crystal  space group  system  theory  remark  result
monoclinic LiCdI3  #12  -1.6% uniaxial strain parallel to [100]  HSE06+D3  -  distance from Li to its farthest first-shell neighbor 3.080 Å
monoclinic ordered Rb0.5Li1.5S  #12  (100)-plane biaxial strain: +2.25%  HSE06 hybrid DFT  -  distance from Li to its farthest first-shell neighbor 2.837 Å; strain component in the direction normal to (100) -1.574 %
monoclinic Li2Au2SeS  #12  +1% biaxial strain in (010), no Poisson relaxation  HSE06 hybrid DFT  doubtful: two programs disagree under PBEsol  distance from Li to its farthest first-shell neighbor 3.086 Å
Li4Ba2SrCaP4  C2/m  -0.75% uniaxial strain along [100]  HSE06 hybrid DFT  -  distance from Li to its farthest first-shell neighbor 2.608 Å; average Poisson strain 0.164 %
monoclinic Cu4LiAl  #12  -1% uniaxial strain parallel to [001]  r2SCAN meta-GGA  -  distance from Li to its farthest first-shell neighbor 2.596 Å; average Poisson strain 0.326 %
monoclinic LiCrS2  #12  under 1.5 GPa pressure  DFT (PBEsol)  -  distance from Li to its farthest first-shell neighbor 2.549 Å; volume change -2.090 %
orthorhombic LiCuAg3Zn4  #44  (010)-plane biaxial strain: +1.5%  r2SCAN meta-GGA  -  distance from Li to its farthest first-shell neighbor 2.843 Å; strain component in the direction normal to (010) -1.104 %
monoclinic LiScTaCoCu2Al3  #6  (001)-plane biaxial strain: +0.8%  r2SCAN meta-GGA  -  distance from Li to its farthest first-shell neighbor 3.013 Å; strain component in the direction normal to (001) -0.800 %